Calculated properties

A complex of C-site Cl and F at an interstitial site in 4H-silicon carbide (P6_3mc, no. 186) (4H polytype, charge +1, spin 1/2, on the hexagonal site of C, about C1 symmetry, nucleus: C with 4 Si at 1.84 to 1.91 Å, 1.84 Å from the atom with the most spin) was studied in HSE06, where its principal ¹³C hyperfine value (smallest in size) equals 24.0 MHz, its principal ¹³C hyperfine value (middle in size) equals 24.1 MHz, its principal ¹³C hyperfine value (largest in size) equals 27.7 MHz and its core-polarization part of the isotropic ¹³C hyperfine coupling equals 0.77 MHz.